At the r²SCAN + SOC level, Ru2 Si1 in Pnma, orthorhombic (r2SCAN structure, axes b < a < c) shows a product ρλ of resistivity and mean free path (constant mean free path, along a) of 16.8 ×10⁻¹⁶ Ω m², a product ρλ of resistivity and mean free path (constant mean free path, along b) of 9.21 ×10⁻¹⁶ Ω m², a product ρλ of resistivity and mean free path (constant mean free path, along c) of 16.7 ×10⁻¹⁶ Ω m² and a product ρλ of resistivity and mean free path (constant mean free path, from the conductivity's mean over directions) of 13.2 ×10⁻¹⁶ Ω m².
At the PBEsol level, Ge2 Zr1 in Cmcm, orthorhombic (r2SCAN structure, axes c < a < b) shows a product ρλ of resistivity and mean free path (constant mean free path, along a) of 19.9 ×10⁻¹⁶ Ω m², a product ρλ of resistivity and mean free path (constant mean free path, along b) of 54.7 ×10⁻¹⁶ Ω m², a product ρλ of resistivity and mean free path (constant mean free path, along c) of 19.1 ×10⁻¹⁶ Ω m² and a product ρλ of resistivity and mean free path (constant mean free path, from the conductivity's mean over directions) of 24.8 ×10⁻¹⁶ Ω m².
At the HSE06 level, Cu5 S7 Sn2 in C2, monoclinic (r2SCAN structure, axes b < c < a) shows a product ρλ of resistivity and mean free path (constant mean free path, from the conductivity's mean over directions) of 36.7 ×10⁻¹⁶ Ω m².
According to TASK, LiIrIn2 in Fm-3m (remark: not checked against measurements) has a product ρλ of resistivity and mean free path (constant mean free path) of 9.77 ×10⁻¹⁶ Ω m².
According to PBEsol, V2B3 in Cmcm (r2SCAN structure, axes c < a < b) has a product ρλ of resistivity and mean free path (constant mean free path, along a) of 10.6 ×10⁻¹⁶ Ω m², a product ρλ of resistivity and mean free path (constant mean free path, along b) of 13.1 ×10⁻¹⁶ Ω m², a product ρλ of resistivity and mean free path (constant mean free path, along c) of 7.90 ×10⁻¹⁶ Ω m² and a product ρλ of resistivity and mean free path (constant mean free path, from the conductivity's mean over directions) of 10.1 ×10⁻¹⁶ Ω m².
According to PBEsol, Os1 P1 Ti1 in P-62m, hexagonal (r2SCAN structure) has a product ρλ of resistivity and mean free path (constant mean free path, along a) of 28.4 ×10⁻¹⁶ Ω m², a product ρλ of resistivity and mean free path (constant mean free path, along c) of 7.64 ×10⁻¹⁶ Ω m² and a product ρλ of resistivity and mean free path (constant mean free path, from the conductivity's mean over directions) of 14.9 ×10⁻¹⁶ Ω m².
At the r²SCAN + SOC level, CaPt5 in P6/mmm (r2SCAN structure) shows a product ρλ of resistivity and mean free path (constant mean free path, along a) of 16.5 ×10⁻¹⁶ Ω m², a product ρλ of resistivity and mean free path (constant mean free path, along c) of 10.7 ×10⁻¹⁶ Ω m² and a product ρλ of resistivity and mean free path (constant mean free path, from the conductivity's mean over directions) of 14.0 ×10⁻¹⁶ Ω m².
According to PBEsol, α-La3Al11 (r2SCAN structure, axes a < b < c) has a product ρλ of resistivity and mean free path (constant mean free path, along a) of 25.5 ×10⁻¹⁶ Ω m², a product ρλ of resistivity and mean free path (constant mean free path, along b) of 23.4 ×10⁻¹⁶ Ω m², a product ρλ of resistivity and mean free path (constant mean free path, along c) of 24.2 ×10⁻¹⁶ Ω m² and a product ρλ of resistivity and mean free path (constant mean free path, from the conductivity's mean over directions) of 24.3 ×10⁻¹⁶ Ω m².